Relaxed structures from a DFT study of the reaction Ni(CH2CHCH2)(Cp)* → Ni(CH2CHCH)(Cp)* + H* on Ni-terminated δ-Ni2Si(100) (axes b < a < c) precovered with 5.7 CH3 per nm²

They can include metastable forms and reference structures, such as a clean host or a free molecule. Learned potentials proposed many of the starting structures, and made any amorphous part.

A slab (C6H18Ni48Si24), relaxed in rev-vdW-DF2 with the first 32 atoms held:
96
Lattice="10.2355 0 0 -0.551 10.2207 0 0 0 25" pbc="T T F"
Ni 0.311 1.679 6
Ni 7.85 4.234 6
Ni 5.154 6.789 6
Ni 2.457 9.344 6
Ni 4.737 0.949 6.646
Ni 2.041 3.504 6.646
Ni 9.58 6.059 6.646
Ni 6.883 8.614 6.646
Si 9.008 0.055 6.872
Si 6.311 2.61 6.872
Si 3.615 5.165 6.872
Si 0.918 7.72 6.872
Si 2.542 1.332 7.232
Si -0.155 3.887 7.232
Si 7.384 6.443 7.232
Si 4.687 8.998 7.232
Ni 8.507 2.226 7.459
Ni 5.81 4.782 7.459
Ni 3.114 7.337 7.459
Ni 0.417 9.892 7.459
Ni 6.777 0.401 8.104
Ni 4.081 2.956 8.104
Ni 1.384 5.511 8.104
Ni 8.923 8.067 8.104
Ni 0.762 2.154 8.508
Ni 8.3 4.709 8.508
Ni 5.604 7.264 8.508
Ni 2.907 9.819 8.508
Ni 9.268 0.329 9.154
Ni 6.571 2.884 9.154
Ni 3.874 5.439 9.154
Ni 1.178 7.994 9.154
Si 4.991 1.213 9.347
Si 2.294 3.771 9.342
Si 9.829 6.318 9.338
Si 7.126 8.879 9.348
Si 0.661 10.15 9.745
Si 8.756 2.479 9.79
Si 6.04 5.024 9.795
Si 3.357 7.603 9.789
Ni 7.619 6.69 9.947
Ni 2.791 1.596 9.956
Ni 0.082 4.136 9.967
Ni 4.923 9.247 9.996
Ni 7.195 0.862 10.543
Ni 1.832 5.962 10.512
Ni 9.349 8.515 10.528
Ni 4.508 3.41 10.578
Ni 0.385 1.661 11.034
Ni 7.911 4.314 10.981
Ni 5.235 6.849 10.99
Ni 2.43 9.421 11.042
Ni 4.72 0.903 11.585
Ni 1.998 3.466 11.585
Ni 9.537 6.066 11.604
Ni 6.883 8.585 11.61
Si 8.971 0.03 11.998
Si 0.891 7.689 12.011
Si 6.248 2.537 12.114
Si 3.558 5.093 12.101
Ni 8.495 2.239 12.209
Ni 3.12 7.316 12.206
Ni 5.799 4.757 12.256
Si 2.525 1.298 12.362
Si -0.155 3.938 12.373
Si 7.417 6.481 12.389
Si 4.734 9.01 12.411
Ni 0.382 9.87 12.44
Ni 1.398 5.55 12.824
Ni 6.829 0.415 12.939
Ni 4.063 2.939 12.918
Ni 9.005 8.148 12.946
H 8.661 2.372 14.082
C 9.47 3.161 14.058
H 5.959 4.969 14.112
C 6.747 5.787 14.08
H 3.222 7.46 14.076
C 3.964 8.313 14.058
C 2.97 1.73 14.273
C -0.204 9.318 14.347
H 0.105 2.699 14.541
H 3.728 2.534 14.604
H 7.602 5.382 14.638
H 6.304 6.627 14.631
H 3.451 9.15 14.551
H 3.353 0.806 14.726
H 9.083 3.983 14.676
H 4.802 7.972 14.68
H 9.28 8.531 14.709
H 10.212 0.039 14.777
H 2.033 2.027 14.76
H 0.745 9.028 14.819
C 6.811 0.27 14.885
H 6.549 9.478 15.206
H 5.806 0.502 15.272
H 7.529 0.993 15.305
